- AuInSe (space group Cmme, No. 67): DFT (PBE) (remark: doubtful) formation energy -0.05 eV per atom
- Sn7MgO8 (space group I4mm, No. 107): PBE+D3(BJ) formation energy -1.49 eV per atom
- CaBaSi4 (space group P-3m1, No. 164): DFT (PBEsol) formation energy -0.41 eV per atom
- InSc3N4 (space group C2/m, No. 12): DFT (PBE) (remark: doubtful: it includes the strain energy of another functional's geometry) formation energy -1.38 eV per atom
- Na3Au3Sb2 (space group R-3m): DFT (PBE) formation energy -0.37 eV per atom
- TiNiSi4 (space group R-3m): r2SCAN meta-GGA (remark: doubtful: it includes the strain energy of another functional's geometry) formation energy -0.34 eV per atom
- PbSi3C2Ge2 (space group P3m1, No. 156): rVV10 formation energy 0.24 eV per atom
- MoSSe (space group P63mc, No. 186): DFT-LDA formation energy -0.91 eV per atom
- SnMg14Li (space group Amm2, No. 38): DFT (PBE) (remark: doubtful: it includes the strain energy of another functional's geometry) formation energy -0.04 eV per atom
- Ni2CoRuSi8 (space group P2/m, No. 10): PET-OMat-S (machine-learned potential) formation energy -0.37 eV per atom
- Al3TiN4 (space group P-43m, No. 215): LAK formation energy -1.37 eV per atom
- AlOs2W (space group Fm-3m, No. 225): r2SCAN meta-GGA formation energy -0.21 eV per atom
- NiAg (space group R-3m): vdW-DF2 formation energy 0.29 eV per atom
- Ga10Ni2ScY (space group Pmmm, No. 47): DFT (PBEsol) (remark: doubtful: it includes the strain energy of another functional's geometry) formation energy -0.49 eV per atom
- Mo3WTe8 (space group Imm2, No. 44): DFT-LDA formation energy -0.17 eV per atom
- PbGe4Se2Te3 (space group Cm, No. 8): LAK (remark: doubtful: it includes the strain energy of another functional's geometry) formation energy 0.00 eV per atom
- Cu3PS4 (space group Pc): r2SCAN meta-GGA (remark: doubtful: it includes the strain energy of another functional's geometry) formation energy -0.24 eV per atom
- CaSnF4 (space group R-3m): SevenNet-l3i5 (machine-learned potential) formation energy -3.10 eV per atom
- hafnium monosilicide (HfSi) (space group Cmmm, No. 65): DFT (PBE) formation energy -0.45 eV per atom; vs observed: HfSi (Pnma): formation enthalpy = -0.737 eV/atom (298 K)
- GaInNSb (space group Pmm2, No. 25): SevenNet-0 (machine-learned potential) (remark: doubtful: it relaxed to a cell whose proportions differ from the given one's by over 8%) formation energy 0.09 eV per atom
- Ir2Ca2O5 (space group P4/mmm, No. 123): DFT (PBEsol) formation energy -1.43 eV per atom
- Al4SbAs3 (space group P-43m, No. 215): PBE+D3(BJ) (remark: doubtful: it includes the strain energy of another functional's geometry) formation energy -0.30 eV per atom
- Ga4Se3S (space group Cm, No. 8): DFT-LDA formation energy -0.61 eV per atom
- NiIr5Ge3Si3 (space group Imm2, No. 44): WC (remark: doubtful: it includes the strain energy of another functional's geometry) formation energy -0.23 eV per atom